Calculated properties

RPBE//rev-vdW-DF2 predicts that Al(CH3CH(CH2)CH3)Cp adsorbed on Al/Ru-terminated RuAl(110) (remark: the same calculation in rev-vdW-DF2 missed its lab check; an adsorbate's ring lies on the surface, and has nearly left its metal; some starts fell apart, so it may be short-lived) has a formation energy (against Al(s), CH4(g) and H2(g)) of 8.51 eV.
optB88-vdW//rev-vdW-DF2 predicts that SiH2I on the Si-terminated tetragonal MoSi2(112) surface at an initial I coverage of 5.6 atoms/nm² (surface cell area 1.24 nm²) (remark: the same calculation in rev-vdW-DF2 missed its lab check on clean surfaces; the surface itself rearranges; the layer rearranges into a higher form than its reference, and a lower one may exist; an adsorbed state may be short-lived; the search may have missed a lower arrangement of the layer) has a formation energy (against SiH4(g), HI(g) and H2(g)) of -0.90 eV and a change in adsorption energy from the clean surface (positive if weaker) of 0.88 eV.